{"formula": "monoclinic HfO2", "sg": "P2_1/c", "case": "Hf-site Cd, total spin moment of 1 μB in the -1 charge state and 0 μB in the -2 charge state", "xc": "r2SCAN + one-dimensional multiphonon theory with HSE06 coupling", "remark": "one charge is never the lowest (negative U); the host also self-traps holes; from an extrapolated curve; other routes probably dominate; such values missed their lab check badly, and real capture can be far faster", "σp(T = 300 K) for direct multiphonon capture of a hole at a defect of charge -2 [cm²]": 1.4e-15}